When La₂SiO₅ (010)/PtO₂ (110) is calculated with r2SCAN+rVV10, the work of separation (WoS) is 1.58 J m⁻², the shortest nearest-neighbour distance across the interface is 1.99 Å and the interface dipole barrier is -2.23 eV.
We ran r2SCAN+rVV10 on CaF₂ (110) with a CuPd (110) overlayer (remark: this method failed a lab check: a work of adhesion's change between two substrates) and found that its interfacial cleavage energy is 0.61 J m⁻², its work of adhesion (capped at twice the metal surface energy) is 0.61 J m⁻² and its Young's contact angle is 133 degrees.
When K₂PtS₂ (011)/Cu₂ZnGeSe₄ (001) is calculated with r2SCAN+rVV10, the work of separation (WoS) is 0.72 J m⁻², the shortest nearest-neighbour distance across the interface is 2.23 Å and the interface dipole barrier is -2.04 eV.
We ran r2SCAN+rVV10 on KTaO₃ (110) with a Hf (0001) overlayer (remark: this method failed its lab check) and found that its interfacial cleavage energy is 2.29 J m⁻², its work of adhesion (capped at twice the metal surface energy) is 2.29 J m⁻² and its Young's contact angle is 87 degrees.
When Fm-3m ThSe(100) on Pmmm KAuO2(010) is calculated with r2SCAN+rVV10 (remark: this method failed a lab check: work of separation), the work of separation (WoS) is 0.21 J m⁻².
When Mo-terminated SrMoO₃ (001) with a Sn (100) overlayer is calculated with r2SCAN+rVV10, the interfacial cleavage energy is 1.29 J m⁻², the work of adhesion (capped at twice the metal surface energy) is 1.19 J m⁻², the Young's contact angle is 0 degrees and the separation between the metal and substrate slabs is 2.67 Å.
We ran r2SCAN+rVV10 on WC (101̄0)/NaI (100) (remark: this method failed a lab check: work of separation) and found that its work of separation (WoS) is 0.32 J m⁻².
When LiZn (110)/AgInSe₂ (110) is calculated with r2SCAN+rVV10 (remark: this method failed a lab check: work of separation), the work of separation (WoS) is 1.57 J m⁻².